crystal; space group; case; method; remark; result; experimental value
MgCoGeO4; Imma; In substituting for Mg, 1 in 4; HSE; -; "computed widest gap near the Fermi level 2.522 eV; computed gap between filled and empty levels 0.000 eV"; -
tetragonal ordered Hf0.75Zr0.25O2; I-42m, no. 121; -; r²SCAN; -; "lattice constant a 5.051 Å; lattice constant c 10.38 Å; density 9.469 g/cm³; mean distance to the nearest neighbour 2.052 Å; mean distance from Zr to its 4 nearest neighbours 2.078 Å"; -
rhombohedral CrGaO3; R3c, no. 161; -; MACE-MPA-0 (machine-learned potential); -; bulk modulus 205 GPa; -
Sn2GeSi; Cm; -; GGA-PBEsol; -; shortest distance between two atoms 2.545 Å; -
orthorhombic Sn9Pb3O16; C222, no. 21; -; r²SCAN; -; "longitudinal speed of sound in a polycrystal 3.484 km/s; transverse speed of sound in a polycrystal 1.662 km/s; elastic Debye temperature 213.8 K"; -
rhombohedral ordered AlP0.75Sb0.125As0.125; R3m, no. 160; -; PET-OMAD-S (machine-learned potential); -; energy of formation -0.47 eV per atom; -
tetragonal ordered SrZr0.5Ti0.5O3; I4/m, no. 87; (100) facet, slab thickness = 8.4 Å; GGA-PBEsol; -; "mean distance to the nearest neighbour 2.039 Å; distance between the film's outermost nuclei 7.620 Å; shortest distance between two atoms 1.758 Å"; -
rhombohedral NbSi3C4; R3m, no. 160; -; r²SCAN; -; energy of formation -0.14 eV per atom; -
trigonal Cd4Hg2Se5S; P3m1, no. 156; -; GGA-PBE; -; energy of formation -0.48 eV per atom; -
hcp Cu; -; (10-11) facet, slab thickness = 7.9 Å; GGA-PBE; -; surface energy 1.38 J/m²; Cu (Fm-3m): mean surface energy 1.78 J/m²
tetragonal Co2Sb; P4/nmm, no. 129; O_i (q = 0), simulation box of 24 atoms; GGA-PBEsol; doubtful; net spin moment of the cell 9.576 μB; -
Sn4S3Se3Te2; Pm; -; GGA-PBEsol; -; "density 5.602 g/cm³; mean distance to the nearest neighbour 2.673 Å; lattice constant a 6.267 Å; lattice constant b 3.792 Å; lattice constant c 13.26 Å; β of the conventional cell 91.00 °"; -